compound & space group & system & functional & remark & result \\
\hline
the reaction Al(C2H5)* + H* → Al* + C2H6* on Al-terminated γ-TiAl(110) & - & - & r²SCAN+rVV10//rev-vdW-DF2 & this method puts whole depositions too far uphill; the slab's lower magnetic state isn't used & reaction energy (each species adsorbed separately) 1.05 eV \\
gas-phase silylation Mo((CH3)3CN)2(N(CH3)2)2 + SiH4 → Mo((CH3)3CN)2(N(CH3)2)(SiH3) + HN(CH3)2 & - & - & ωB97M-V//ωB97X-D3(BJ) & not checked against measurements & reaction enthalpy at 298 K 23.0 kJ/mol; Gibbs energy of reaction at 100 °C and 1 bar 11.4 kJ/mol; Gibbs energy of reaction at 200 °C and 1 bar 7.8 kJ/mol; Gibbs energy of reaction at 300 °C and 1 bar 4.0 kJ/mol; Gibbs energy of reaction at 400 °C and 1 bar 0.3 kJ/mol \\
gas-phase dissociative electron attachment e⁻ + Co(tmeda) → Co⁻ + tmeda & - & tmeda: tetramethylethylenediamine & B2GP-PLYP-D3(BJ)//ωB97X-D3(BJ) & not checked against measurements; a ground state's spin is unsure; an electronic state is unsure & thermochemical threshold energy at 0 K -0.22 eV \\
the gas-phase dissociative electron attachment e⁻ + GaMe(PH3) → Ga(PH3)⁻ + CH3 & - & - & B2GP-PLYP-D3(BJ)//ωB97X-D3(BJ) & not checked against measurements & thermochemical threshold energy at 0 K 2.28 eV \\
gas-phase dissociative ionization e⁻ + AlMeI2 → AlI2 + CH3⁺ + 2 e⁻ & - & - & B2GP-PLYP-D3(BJ)//ωB97X-D3(BJ) & not checked against measurements & thermochemical threshold energy at 0 K 13.09 eV \\
P21/c polymorph of HfO₂ with an overall cation-site Sr occupancy of 6.25%, a compensating O-site vacancy fraction of 3.12% and the dopants ordered to fill contiguous cation planes one at a time, perpendicular to the polar polymorph's c axis & - & Hf₃₀Sr₂O₆₂ cell at its equilibrium lattice parameters & r²SCAN+rVV10 & not checked against measurements & shortest edge of the pseudocubic cell 5.140 Å; middle edge of the pseudocubic cell 5.188 Å; longest edge of the pseudocubic cell 5.282 Å \\
isolated slab of 2 cation layers cleaved from bulk rutile GeO₂ (P42/mnm) along the (110) plane & - & without adsorbed species & HSE06 on r²SCAN+rVV10 geometries & not checked against measurements; the k-mesh can miss a band edge & electron affinity (from the bulk band edge, mean of both faces) 5.45 eV \\
regular Ge-Ge bond near the GeO₂/Ge(001) interface & - & 1.1 Å into the Ge from interface 1, total charge 0, reaction: Ge-Ge + HF → Ge-F + H-Ge & HISS + transition-state theory with a kT/h prefactor & one path at one site in one model; not checked against measurements & log10 of the zero-point-corrected forward rate per second (at 125 °C) -20.3; log10 of the zero-point-corrected forward rate per second (at 400 °C) -6.5; log10 of the zero-point-corrected reverse rate per second (at 125 °C) -3.8; log10 of the zero-point-corrected reverse rate per second (at 400 °C) 3.3 \\
epitaxial Pd strained to the in-plane lattice of Cu(111) & - & 1 monolayer & r²SCAN+rVV10 & - & work function 5.21 eV; shortest distance from the first layer to substrate Cu 2.63 Å; Bader charge per atom of the first layer -0.13 e; magnitude of the top layer's Hirshfeld spin moment per atom 0.00 μB; top layer's d-band centre relative to the Fermi level -2.62 eV \\
monoclinic HfO₂ & - & N on the O site, O site, CN = 3 (Hf), d_avg = 2.08 Å, M = 1 μB (q = +2), 0 μB (q = +1), metastable at q = +1 & DD-r²SCAN & it has rearranged away from the named sites; one charge is never the lowest (negative U); the host also self-traps holes; from an extrapolated curve; such barriers missed their lab check, and real ones can be far lower & classical capture barrier from the configuration-coordinate curves (hole capture at charge +1) 0.10 eV \\
Si & - & Mg interstitial, q = +2, defect density 1×10²⁰ cm⁻³, without phonon-carrier scattering & r²SCAN + T-matrix and Boltzmann transport & this method missed its lab check on dopants that give free carriers & mean phonon-defect scattering rate (1 THz) 0.033 ns⁻¹; mean phonon-defect scattering rate (1.5 THz) 0.19 ns⁻¹; mean phonon-defect scattering rate (2 THz) 0.69 ns⁻¹; mean phonon-defect scattering rate (3 THz) 5.8 ns⁻¹; mean phonon-defect scattering rate (4 THz) 37 ns⁻¹; mean phonon-defect scattering rate (6 THz) 81 ns⁻¹ \\
a-Al₃O₃N & - & reaction Al-N + H2O → Al-OH + H-N of one molecule with one Al-N bond, at one 1.89 Å bond picked as typical, with the attacked Al bonded to 2 O and 2 N, and the leaving N to 4 Al at angles of 95°, 105° and 127° to the bond, in the product & r²SCAN+rVV10 & a learned potential made the glass; other bonds change too; the molecule falls apart with no barrier; the attacked bond doesn't fully break & Bader charge of the attacked Al 2.47 e; Bader charge of the leaving N -2.00 e; Bader charge of the molecule's O -1.51 e; Bader charge of the transferred H 0.39 e \\
polar orthorhombic (Pca21) Hf0.5Zr0.5O2 with Ce on 6.25% of the cation sites & - & (001) film at -1% biaxial strain, one quasi-random Hf15Zr15Ce2O64 cell, uniform polarization reversal with the polar and spacer layers swapping roles & LDA & the same calculation in r2SCAN+rVV10 missed its lab check; real films switch at far lower fields & intrinsic coercive field from the path's steepest slope (forward) 11.6 MV/cm; intrinsic coercive field from the path's steepest slope (backward) 11.5 MV/cm \\
5-layer stack of WS2 in AbA BcB CaC AcA CaC stacking & - & stacking notation starts at the bottom, capitals mark anions & optB86b-vdW & not checked against measurements & mean electrostatic potential at layer 2's atoms minus layer 1's (from the bottom) -49.7 mV; mean electrostatic potential at layer 3's atoms minus layer 2's (from the bottom) -57.8 mV; mean electrostatic potential at layer 4's atoms minus layer 3's (from the bottom) -0.9 mV; mean electrostatic potential at layer 5's atoms minus layer 4's (from the bottom) -7.1 mV \\
alpha-quartz SiO2 & P3221 & Be on Si's site, in its lowest form at each charge & HSEsol & not checked against measurements & relaxation volume (charge -1, Fermi level at the valence band top) 4.5 Å³; relaxation volume (charge -1, Fermi level at the conduction band bottom) -12.2 Å³ \\
amorphous phase of In-Ga-Zn-O with 2:1:3 cation stoichiometry & - & O atom (neighbours Zn at 2.03 Å (which has 4 O), Zn at 2.09 Å (4 O), In at 2.20 Å (4 O), In at 2.20 Å (6 O); 4.89 Å from the defect) at an O vacancy holding one H (charge 0; as H on metal; the missing O was bonded to 2 In and 1 Zn; nearest metals Zn at 1.8 Å, In at 2.1 Å, In at 2.3 Å, In at 3.4 Å and Zn at 3.4 Å) & r²SCAN & a learned potential made the glass; it may ionize in a larger cell; this form is never the stable one in HSE06 & net s spin on the atom (in its PAW sphere) 0.006 electrons; net p spin on the atom (in its PAW sphere) 0.053 electrons \\
CH₂CHCH₂* → CH₂CHCH* + H* on the Si-terminated NiSi₂(111) surface & - & - & harmonic transition-state theory on rev-vdW-DF2 & this method missed its lab check on barriers & log10 of the forward rate constant in s⁻¹ (200 °C) -0.6; log10 of the forward rate constant in s⁻¹ (300 °C) 2.0; log10 of the forward rate constant in s⁻¹ (400 °C) 3.8; log10 of the backward rate constant in s⁻¹ (300 °C, per site at unit coverages) 2.2 \\
low-density non-crystalline InGaZnO₄ (mass density 4.75 g/cm³) & - & Zn atom (bonded to 3 O; 3.06 Å from the defect) at an O vacancy holding one H (charge -1; as H on metal; the missing O was bonded to 1 In and 2 Ga; nearest metals Ga at 1.6 Å, Ga at 1.8 Å, In at 2.3 Å, Zn at 3.2 Å and Zn at 3.2 Å) & HSE06 on r²SCAN geometries & such values missed their lab check; a learned potential made the glass; metals trap two of the electrons, and in HSE06 such forms are almost never as stable as charge +1 & quadrupole coupling C_Q of ⁶⁷Zn 49.1 MHz \\
pristine NiSi(010) in the Pnma setting with b as the smallest lattice parameter & - & C atom (in CO; bonded to O, and to Ni of the surface) of reacted Ni(CO)4 (split into C3NiO3 (on Ni and Si) and CO (on Ni)), surface concentration Γ = 0.89 nm⁻² & r²SCAN+rVV10 & the thin slab distorts; the surface is metastable, as it has a lower form; other products may be lower & bond length C-O 1.14 Å; bond length C-Ni (to the surface) 1.79 Å; height above the adsorbate-free surface's top heavy atom 2.0 Å \\
oxygen vacancy in amorphous In–Zn–O (In:Zn = 1:2) & - & independent structural model 1 with 156 atoms & HSE06 + transition-state theory with r²SCAN prefactors & a learned potential made the glass; not checked against measurements & log10 of the defect's diffusivity in cm²/s (charge +2, at 100 °C) -19.7; log10 of the defect's diffusivity in cm²/s (charge +2, at 200 °C) -15.7; log10 of the defect's diffusivity in cm²/s (charge +2, at 300 °C) -13.2; log10 of the defect's diffusivity in cm²/s (charge +2, at 400 °C) -11.4 \\
freestanding ZrO₂ membrane with (001) faces and 6 cation layers, derived from the monoclinic P21/c polymorph & - & bare 2×1 slab & HSE06 on r²SCAN+rVV10 geometries & not checked against measurements & surface energy (mean of both faces) 1.44 J/m²; energy relative to the bulk monoclinic (P21/c) phase 400.7 meV per cation; magnitude of the difference between its faces' vacuum levels 0.00 eV \\
conversion of adsorbed Rh(acac)3 and adsorbed atomic oxygen into adsorbed Rh(CH₃C(O)CHC(CH₂)O)(acac)2 and adsorbed OH on Rh(111) & - & acac: acetylacetonate & harmonic transition-state theory on r²SCAN+rVV10//rev-vdW-DF2 & the same calculation in rev-vdW-DF2 missed its lab check on barriers; the barrier may be too low, as DFT didn't follow the whole path; the slab's lower magnetic state isn't used & log10 of the forward rate constant in s⁻¹ (200 °C, per site at unit coverages) 3.1; log10 of the forward rate constant in s⁻¹ (300 °C, per site at unit coverages) 4.8; log10 of the forward rate constant in s⁻¹ (400 °C, per site at unit coverages) 6.0; log10 of the backward rate constant in s⁻¹ (300 °C, per site at unit coverages) -6.0 \\
3C-SiC & F-43m & B on C's site next to P on Si's site, in its lowest form at each charge & DD-r²SCAN & not checked against measurements & transition level above valence band (+1/0) 0.34 eV; pressure coefficient of the transition level's height above the valence band (+1/0) 1 meV/GPa; pressure coefficient of the transition level's depth below the conduction band (+1/0) -3 meV/GPa \\
h-BN-like Al₀.₆₇Sc₀.₃₃N with 12.5% Si and 4.17% compensating vacancies on the cation sublattice, constrained to be planar & - & cell and ions relaxed to zero stress, single Al₂₄Sc₁₆Si₆N₄₈ SQS cell & r²SCAN+rVV10 & - & volume per cation site 21.54 Å³; c/a ratio 1.256 \\
reaction Mo((CH3)3CN)2(N(CH3)2)2* → Mo((CH3)3CN)2(N(CH3)2)* + N(CH3)2* on Mo(111) & - & - & r²SCAN+rVV10//rev-vdW-DF2 & the same calculation in rev-vdW-DF2 missed its lab check & activation barrier from the adsorbed reactant 0.23 eV; energy of the transition state relative to the gas-phase reactant -5.35 eV \\
gaseous MoMeF⁻ & - & sextet, anion of: fluoro(methyl)molybdenum & ωB97X-D3(BJ) & a ground state's spin is unsure & zero-point energy 0.930 eV; lowest harmonic wavenumber 74 cm-1; highest harmonic wavenumber 2998 cm-1 \\
isolated neutral Tc–Ba atom pair & - & pair energy minus the sum of the isolated-atom energies, lowest state found & scalar-relativistic CCSD(T) & not checked against measurements; less sure, as one determinant describes the pair poorly & interaction energy (0.6 Å apart) 1880.8 eV; interaction energy (2 Å apart) 1.109 eV; interaction energy (2.2 Å apart) -0.345 eV \\
atomic Cl adsorbed on hydroxylated α-Al2O3(1-102), with 4.1 terminal OH and 4.1 bridging OH per nm² & - & at an adsorbate coverage of 0.82 per square nanometre & rev-vdW-DF2//r²SCAN+rVV10 & not checked against measurements & adsorption energy (negative if bound) -1.42 eV; adsorption energy (against half a free Cl2 molecule) -0.01 eV \\
an isolated pair of neutral Ar and Cu atoms & - & lowest electronic state found, positive if the Cu end is positive & scalar-relativistic r²SCAN & - & dipole moment (1.1 Å apart) -1.35 D; dipole moment (1.2 Å apart) -1.71 D; dipole moment (1.3 Å apart) -2.06 D; dipole moment (1.4 Å apart) -2.37 D; dipole moment (1.5 Å apart) -2.61 D; dipole moment (1.6 Å apart) -2.78 D \\
substitutional carbon on the silicon site in the vicinity of the polar-face 4H-SiC/SiO₂ interface & - & 1.4 Å deep in 4H-SiC from interface 2, SiO₂ on the (0001̄) C face, 4-fold C-coordinated site & HSE & one site in one model; a metastable level; includes a wider rearrangement of the stack; this method missed its lab check & transition level above valence band of 4H-SiC (+2/+1) 1.13 eV; transition level below conduction band of 4H-SiC (+2/+1) 2.00 eV; transition level above valence band of amorphous SiO2 (+2/+1) 3.50 eV; transition level below conduction band of amorphous SiO2 (+2/+1) 3.98 eV \\
organosilicate glass (SiCOH) with one methyl group to three Si (modelled as Si30C10O55H30) & - & reaction Si-O + HF → Si-F + H-O of one molecule with one Si-O bond, at one 1.63 Å bond picked for a low transition state, with the attacked Si bonded to 4 O, and the leaving O to 2 Si at an angle of 127° to the bond & r²SCAN+rVV10 & not checked against measurements; the glass is a bond-switching model & energy of the molecule beside the bond before it reacts (relative to the free gas and the empty glass) -0.55 eV \\
isolated neutral Xe–Hg atom pair & - & for the lowest state found, signed by the polarity of the mercury end & scalar-relativistic r²SCAN & - & dipole moment (0.9 Å apart) 0.39 D; dipole moment (1 Å apart) -2.03 D; dipole moment (1.1 Å apart) -3.25 D; dipole moment (1.2 Å apart) -3.74 D; dipole moment (1.3 Å apart) -3.90 D; dipole moment (1.4 Å apart) -3.94 D \\